Simulation summary

formula; system; method; remark; result
SiOH adsorbed on W(110); -; optB88-vdW//rev-vdW-DF2; the same calculation in rev-vdW-DF2 missed its lab check; formation energy (gas-phase references: H2O, SiH4, H2) -2.35 eV
atomic Ru adsorbed on Ru/Si-terminated CsCl-type RuSi(110); -; r2SCAN+rVV10//rev-vdW-DF2; the same calculation in rev-vdW-DF2 missed its lab check; E_f vs. bulk Ru 1.65 eV
H interstitial near the m-HfO2(001)/a-SiO2 interface; 0.9 Å into the amorphous SiO2 from interface 1, bonded to 1 O at charge +1, bonded to 1 Si at charge -1, Fermi level at the VBM of monoclinic HfO2, against H2 molecules; HISS; "one site in one model; not checked against measurements"; "E_form(q = +1) -4.39 eV; E_form(q = -1) 5.66 eV"
CH3C(CH3)N on Si-terminated hexagonal MoSi2(10-11); -; r2SCAN+rVV10//rev-vdW-DF2; the same calculation in rev-vdW-DF2 missed its lab check; formation energy (gas-phase references: CH4, NH3, H2) 1.76 eV
SiH on Co(0001); -; r2SCAN+rVV10//rev-vdW-DF2; the same calculation in rev-vdW-DF2 missed its lab check; formation energy w.r.t. SiH4(g) + H2(g) -0.73 eV
fluorine interstitial (F_i) in a-In-Ga-Zn-O with In:Ga:Zn = 1:3:6; fluoride site at q = -1, F–Zn bond lengths 1.98 and 1.98 Å, Fermi level at the CBM, referenced to ½F2; HISS; "a learned potential made the glass; not checked against measurements; one site in one model"; E_form, charge state -1 -3.83 eV
atomic H adsorbed on Mo(110) precovered with 10.7 F per nm²; 1.12 nm² cell; r2SCAN+rVV10//rev-vdW-DF2; "the same calculation in rev-vdW-DF2 missed its lab check on clean surfaces; the layer has a lower arrangement that the search missed"; "formation energy referenced to gas-phase H2 -0.61 eV; change in adsorbate binding energy from the clean surface (positive = weakened, negative = strengthened) 0.20 eV"
Rh(cod) adsorbed on Rh(111); cod: 1,5-cyclooctadiene; r2SCAN+rVV10//rev-vdW-DF2; "the same calculation in rev-vdW-DF2 missed its lab check; the slab's lower magnetic state isn't used"; formation energy w.r.t. Rh(s) + CH4(g) + H2(g) 7.48 eV
oxygen interstitial (O_i) in a-In-Ga-Zn-O with In:Ga:Zn = 2:1:2; at a site where it rests at charge 0 as a peroxide ion, with O bonded to Zn at 1.99 Å, Zn at 1.99 Å, and O bonded to Zn at 1.96 Å, In at 2.24 Å, Fermi level at the conduction band minimum, against ½O2; HSE06 hybrid DFT; "a learned potential made the glass; not checked against measurements, and a related check on crystals missed; a single hole may be bound too weakly; one site in one model; a lower form of another sort isn't counted"; E_form, charge state -1 0.52 eV
O-site N in amorphous In-Ga mixed oxide ([In]:[Ga] = 1:5); at an O site with original Ga–O bond lengths of 1.87, 1.91 and 1.92 Å, E_F at the CBM, referenced to ½N2 and ½O2; HISS; "a learned potential made the glass; not checked against measurements, and a related check on crystals missed; one site in one model"; "E_form, charge state +1 5.75 eV; E_form, charge state -1 3.41 eV"
CH3NC(CH3)NCH on Ir(111); -; rev-vdW-DF2; this method missed its lab check; formation energy (gas-phase references: CH4, NH3, H2) 3.44 eV
O-site N in amorphous In-Zn mixed oxide ([In]:[Zn] = 2:1); O site originally coordinated by Zn (1.98 Å) and three In (2.12, 2.12, 2.59 Å), E_F at the CBM, referenced to ½N2 and ½O2; HSE06 hybrid DFT; "a learned potential made the glass; not checked against measurements, and a related check on crystals missed; a single hole may be bound too weakly; one site in one model"; E_form, charge state 0 4.85 eV
interstitial Cl in amorphous Ga-Zn oxide (Ga:Zn = 1:1); at a site where it rests at charge -1 as a chloride ion, with Cl bonded to Zn at 2.39 Å, Zn at 2.46 Å, Zn at 2.75 Å, Fermi level at the conduction band minimum, against ½Cl2; HISS; "a learned potential made the glass; not checked against measurements; one site in one model"; E_form, charge state -1 -1.19 eV
SiHI adsorbed on Ni-terminated δ-Ni2Si(100) (axes b < a < c); -; rev-vdW-DF2; this method missed its lab check; formation energy (gas-phase references: SiH4, HI, H2) -2.52 eV
interstitial molecular N2 in low-density amorphous InGaZnO4 (ρ = 5.53 g/cm³); void-adjacent site where it sits as molecular N2 in charge state 0, neither N bonded to a metal, E_F at the CBM, relative to N2 gas; HSE06 hybrid DFT; "a learned potential made the glass; not checked against measurements; without dispersion; one site in one model"; E_form, charge state 0 0.63 eV
an O vacancy near the interface of SiO2 on Si(110); 0.2 Å into the amorphous SiO2 from interface 1, at a site bonded to 2 Si, Fermi level at the VBM of Si, against O2 molecules; HSE06 hybrid DFT; "one site in one model; not checked against measurements"; "E_form(q = +1) 6.05 eV; E_form(q = 0) 4.43 eV"
an O vacancy holding one H in amorphous In-Ga-Zn oxide (In:Ga:Zn = 4:1:1); mean over 3 sites with 3 In + 1 Zn around the site, Fermi level at the conduction band minimum, against ½O2 and ½H2; HSE06 hybrid DFT; "a learned potential made the glass; not checked against measurements; some of its traps are shallow in r2SCAN, and may ionise in a larger cell"; E_form, charge state -1 5.16 eV
O adatom on Ru(0001) precovered with 3.9 CO per nm²; surface cell area 1.02 nm²; optB88-vdW//rev-vdW-DF2; the same calculation in rev-vdW-DF2 missed its lab check on clean surfaces; "formation energy w.r.t. H2O(g) + H2(g) -0.59 eV; change in adsorbate binding energy from the clean surface (positive = weakened, negative = strengthened) 0.10 eV"
adsorbed Ta(NH)F5 species on the N-terminated (10-11) facet of ε-phase TaN; -; rev-vdW-DF2; "this method missed its lab check; some starts fell apart, so it may be short-lived"; E_f (vs. Ta(s), HF(g), NH3(g), H2(g)) -9.71 eV
interstitial H near the interface of SiO2 on Si0.75Ge0.25(001) strained to Si; 6.8 Å into the Si0.75Ge0.25 from interface 2, bonded to 1 Ge + 1 Si at charge +1, bonded to 1 Si at charge -1, Fermi level at the VBM of Si0.75Ge0.25, against H2 molecules; HISS; "one site in one model; not checked against measurements"; "E_form(q = +1) 0.98 eV; E_form(q = 0) 1.88 eV"
dmap adsorbed on Ni/Si-terminated NiSi(111) precovered with 10.4 O per nm²; 1.16 nm² cell, dmap: 1-dimethylamino-2-propoxide; optB88-vdW//rev-vdW-DF2; "the same calculation in rev-vdW-DF2 missed its lab check on clean surfaces; the surface itself rearranges; the layer rearranges into a lower form than its reference; the layer has a lower arrangement that the search missed; the search may have missed a lower arrangement of the layer; may include a further rebuilding of the surface"; "energy of formation from CH4(g), H2O(g), NH3(g) and H2(g) 1.74 eV; change in adsorbate binding energy from the clean surface (positive = weakened, negative = strengthened) -0.48 eV"
Al(CH3)2 adsorbed on Al-terminated θ-CuAl2(001) precovered with 15.7 Al per nm²; surface cell area 1.46 nm²; r2SCAN+rVV10//rev-vdW-DF2; the same calculation in rev-vdW-DF2 missed its lab check on clean surfaces; "formation energy w.r.t. Al(s) + CH4(g) + H2(g) 0.70 eV; change in adsorbate binding energy from the clean surface (positive = weakened, negative = strengthened) -0.05 eV"
CoCp(CO) adsorbed on Co/Si-terminated CoSi2(110); -; rev-vdW-DF2; this method missed its lab check; E_f (vs. Co(s), CH4(g), H2O(g), H2(g)) 5.67 eV
O-site N in amorphous In-Ga mixed oxide ([In]:[Ga] = 2:1); O site originally coordinated by two Ga (1.85, 1.87 Å) and one In (2.30 Å), Fermi level at the CBM, referenced to ½N2 and ½O2; r2SCAN meta-GGA; "a learned potential made the glass; not checked against measurements, and a related check on crystals missed; a single hole may be bound too weakly; one site in one model; may include the glass's own relaxation"; E_form, charge state 0 4.50 eV